Calculated properties

* protonolysis channel of the gas-phase MoCl<sub>4</sub> + HN(CH<sub>3</sub>)<sub>2</sub> reaction leading to Mo(N(CH<sub>3</sub>)<sub>2</sub>)Cl<sub>3</sub> + HCl: ωB97X-D3(BJ) new Mo–N bond length in the first product 1.86 Å, Mayer bond order between the newly bonded Mo and N atoms in the first product 1.20, q<sub>Hirshfeld</sub>(Mo) in product 1 0.61 e, length of the new hydrogen–chlorine bond in the second reaction product 1.28 Å, H–Cl Mayer bond order in the second product (new bond) 0.99
* the product complex of the gas-phase protolysis Mo(N(CH3)2)4 + CH3OH → Mo(N(CH3)2)3(CH3O) + HN(CH3)2, singlet: ωB97X-D3(BJ) scissile Mo–N bond distance 2.51 Å, Mayer bond order of the Mo–N bond broken in the reaction 0.23, scissile H–O bond distance 2.13 Å, Mayer bond order of the H–O bond broken in the reaction 0.00, r_Mo–O (bond formed during the reaction) 1.96 Å, Mo-O Mayer bond order (bond formed by the reaction) 0.80
* gaseous Mo(Me-amd)3, Me-amd: N,N'-dimethylacetamidinato: PBE0-D3(BJ) central-atom-to-ligand Mo-N distance 2.158 Å, intrinsic atomic orbital charge on the central Mo 1.21 e, Bader charge of the central Mo atom 1.86 e
* the gas-phase protolysis MoOCl4 + HN(CH3)2 → MoO(N(CH3)2)Cl3 + HCl: ωB97X-D3(BJ) new Mo–N bond length in the first product 1.86 Å, Mayer bond order between the newly bonded Mo and N atoms in the first product 1.27, q<sub>Hirshfeld</sub>(Mo) in product 1 0.80 e, length of the new hydrogen–chlorine bond in the second reaction product 1.28 Å, H–Cl Mayer bond order in the second product (new bond) 0.99
* gas-phase reaction MoH2Cp2 + SiH3NHSiH3 → MoH(N(SiH3)2)Cp2 + H2, second reactant: a molecular model of an imide bridge; surface modeled: silicon nitride: ωB97X-D3(BJ) new Mo–N bond length in the first product 2.13 Å, Mayer bond order between the newly bonded Mo and N atoms in the first product 0.67, q<sub>Hirshfeld</sub>(Mo) in product 1 0.50 e, new H-H bond length (product 2) 0.76 Å, MBO(H–H) for the new bond in product 2 1.00
* gaseous Mo(NEt2)4: PBE0-D3(BJ) central-atom-to-ligand Mo-N distance 1.936 Å, intrinsic atomic orbital charge on the central Mo 1.10 e, Bader charge of the central Mo atom 1.89 e
* transition state of the gas-phase silylation Mo((CH3)3CN)2(N(CH3)2)2 + SiH4 → Mo((CH3)3CN)2(N(CH3)2)(SiH3) + HN(CH3)2, singlet path: ωB97X-D3(BJ) interatomic distance R(Mo-N) of the cleaving bond 2.11 Å, Mayer bond order for the Mo-N bond being cleaved 0.60, interatomic distance R(H-Si) of the cleaving bond 2.08 Å, Mayer bond order for the H-Si bond being cleaved 0.54, distance between the Mo and Si atoms of the bond being made 3.82 Å, Mayer bond order of the incipient Mo···Si bond 0.18
* transition state of the gas-phase protolysis Mo(N(CH3)2)4 + HCl → Mo(N(CH3)2)3Cl + HN(CH3)2, singlet path: ωB97X-D3(BJ) interatomic distance R(Mo-N) of the cleaving bond 1.93 Å, Mayer bond order for the Mo-N bond being cleaved 0.95, interatomic distance R(H-Cl) of the cleaving bond 1.28 Å, Mayer bond order for the H-Cl bond being cleaved 0.98, distance between the Mo and Cl atoms of the bond being made 4.71 Å, Mayer bond order of the incipient Mo···Cl bond 0.00